First-principles data

SiH2F(ads) → SiH2(ads) + F(ads) on tetragonal MoSi2(110) (Mo/Si termination) by optB88-vdW//rev-vdW-DF2 (remark: the same calculation in rev-vdW-DF2 missed its lab check) -> activation energy (E_a) relative to the adsorbed reactant state 0.80 eV
beta-silicon nitride, Fe_i, charge +2, spin 2, about Ci symmetry, nucleus: Si with 4 N at 1.70 to 1.77 Å, 2.83 Å from the atom with the most spin, mean of 2 alike, the lower in isotropic coupling's size of 2 such by PBEsol on HSE06 geometries -> N↑ − N↓ in the atom's Voronoi cell -0.002 electrons
(101) face of alpha-cristobalite SiO2 carrying 4.9 hydroxyls per square nanometre as single silanols, N atom (in a molecule with no bond to the surface; bonded to 2 C and Sn; accepting an H bond from O; one of 3 alike) of intact adsorbed Sn(NMe2)4, coverage 0.61 × 10¹⁴ cm⁻² by r2SCAN ΔSCF on r2SCAN+rVV10 geometries (remark: not checked against measurements) -> ΔBE(N 1s) relative to N bound to 2 C and Sn in TDMASn vapor 1.18 eV, initial-state contribution to the N 1s core-level shift relative to N bonded to 2 C and Sn in gas-phase Sn(NMe2)4 1.92 eV, final-state (screening) part of the N 1s shift (relative to N bonded to 2 C and Sn in gaseous Sn(NMe2)4) -0.74 eV
clean Ru(0001), (1-ethyl-1,4-cyclohexadiene)(ethylbenzene)ruthenium adsorbed on a full inhibitor layer of trimethoxy(propyl)silane (bound by Si(nPr)(OMe)3 → SiC6H15O3* + ½ H2; 1.9 per nm²), 1.57 nm² supercell by rev-vdW-DF2//r2SCAN+rVV10 (remark: not checked against measurements) -> molecular adsorption energy (negative if bound) -0.73 eV
a free-standing (110) film of 4 cation layers cut from anatase (I41/amd) TiO2, bare by r2SCAN+rVV10 (remark: not checked against measurements) -> mean effective coordination number CN_eff for cation plane 1 from the top surface and its counterpart from the bottom surface 4.0, mean effective coordination number CN_eff for cation plane 2 from the top surface and its counterpart from the bottom surface 5.4
C2H2(ads) → 2 CH(ads) on IrSi(011) (Si termination, cell axes b < a < c) by r2SCAN+rVV10//rev-vdW-DF2 (remark: not checked against measurements) -> Δ_rE for separately adsorbed species 1.54 eV
the gas-phase dissociative ionization e⁻ + ZrCl(OH)2 → Zr(OH)2 + Cl⁺ + 2 e⁻ by r2SCAN-D4//ωB97X-D3(BJ) (remark: not checked against measurements; a ground state's spin is unsure) -> minimum energy thermochemically required for the reaction at 0 K 18.49 eV
gas-phase dissociation CH3CF=CH2 → CH2=CF + CH3, parent molecule: 2-fluoropropene by B2GP-PLYP-D3(BJ)//ωB97X-D3(BJ) (remark: not checked against measurements) -> bond dissociation energy D_0 4.48 eV
aqueous [Si(C6H4NO2)(OH)3], trigonal bipyramidal, singlet, ligand bound by 1 carboxyl O and 1 ring N; ligand, in any protonation state: picolinate by B3LYP-D4/C-PCM with no outer waters -> highest harmonic frequency 3821 cm^-1
vapor-phase abstraction reaction of AlH(CH3)2 with chlorine atoms producing AlH(CH2)(CH3) and HCl by CCSD(T)//ωB97X-D3(BJ) -> molar reaction enthalpy Δ_rH at T = 298 K -19.9 kJ mol⁻¹
the gas-phase reaction ZrCp(NEtMe)3 → ZrCp(NEtMe)2 + NEtMe by r2SCAN-D4//PBE0-D3(BJ) (remark: not checked against measurements) -> BDE_298 317.2 kJ mol⁻¹
O vacancy with two H inside, in amorphous InGaZnO (cation ratio In:Ga:Zn = 5:1:6), averaged across sites by HSE06 (remark: a learned potential made the glass; not checked against measurements) -> lowest E_m for one H jump from metal to metal, charge 0 0.70 eV